Rh₂PdTe₆ (#12) by r2SCAN+rVV10 -> volume 24.4 Å³ per atom